At the WC level, W (space group Im-3m) shows an average DOS within approximately ±0.2 eV of the Fermi level of 0.470 states/eV per atom and a ⟨vF⟩ of 8.063 10⁵ m/s.